| Formula | Symmetry | Method | Remark | Enthalpy of formation [eV atom⁻¹] |
|---|---|---|---|---|
| Pt1 Si1 Ti1 | P-62m | DFT-HSE06 | doubtful: it includes the strain energy of another functional's geometry | -1.1 |
| Ca6 O2 Se3 | C2/m | DFT-r2SCAN | - | -2.2 |
| Al1 Ba1 Ga2 Zn1 | I-4m2 | r2SCAN+SOC | - | -0.4 |
| Ag1 Cd1 Hf1 Zr1 | P4mm | GAM | - | 0.0 |
| Hf2 O8 Si1 Sn1 | P2/m | DFT-r2SCAN | - | -2.9 |
| TiW3 | P4/mmm | MACE-MPA-0 (machine-learned potential) | - | 0.0 |
| CdAl2Se3Te | P1 | BEEF-vdW | - | -0.7 |
| Hg1 Mg3 O4 | C2/m | DFT (LDA) | doubtful: it includes the strain energy of another functional's geometry | -2.4 |
| Pd7 Sr1 | Fm-3m | DFT (LDA) | - | -0.2 |
| Ag1 Cu1 Sc1 Y1 | P4mm | TPSS | doubtful: it includes the strain energy of another functional's geometry | -0.2 |
| Ba2 S1 Se3 Te2 | Fmm2 | DFT (LDA) | doubtful: it includes the strain energy of another functional's geometry | -1.1 |
| Cd3 Hg1 P4 Sb4 | R3m | DFT-PBEsol | - | 0.1 |
| Ba1 Ca1 O6 Pt2 | Amm2 | DFT-HSE06 | - | -1.5 |
| Ba4 C3 Ir2 N1 Pt2 | Fmmm | DFT-PBEsol | doubtful: two programs disagree under PBEsol | -0.2 |
| F2 K1 Na1 | R-3m | DFT (LDA) | - | -2.9 |
| Cd1 F6 Th1 | Fm-3m | DFT-HSE06 | - | -3.5 |
| Al1 C2 Ti1 | P4/mmm | PET-OMAD-S (machine-learned potential) | - | -0.1 |
| Ga1 La1 Se2 | R-3m | DFT (LDA) | - | -1.2 |
| Ag1 La1 Pt2 Si2 | P-3m1 | OFR2 | doubtful: it includes the strain energy of another functional's geometry | -0.8 |
| Al1 Rb1 Te2 | C2/c | mBEEF | doubtful: it relaxed to a cell whose proportions differ from the given one's by over 8% | -1.0 |
| Zr3Nb2MoN6 | P3m1 | vdW-DF2 | - | -1.2 |
| NiZn2Si | I4/mmm | DFT-PBEsol | - | -0.1 |
| Ga4 Se1 Te5 | R-3m | r2SCAN+SOC | doubtful: it includes the strain energy of another functional's geometry | -0.2 |
| Ca2 Hf1 Ir4 Zr3 | C222 | PET-OMAD-S (machine-learned potential) | - | -0.7 |